[optB86b-vdW] AsS2 (C2/m): barrier to sliding = 1.60 meV/Å², barrier to sliding, at the harder gap if there are two = 1.60 meV/Å²
[r2SCAN meta-GGA] Tb4PtGa12 (Im-3m): density = 8.80 g/cm³, energy above competing phases = -7 meV/atom, states at Fermi level = 0.19 per eV per atom
[r2SCAN+rVV10] NaGaGe2O6 (C2/c): formation energy = -2.01 eV/atom
[r2SCAN+rVV10] Ag3Sb4Te8 (C2/m): volume = 29.1 Å³/atom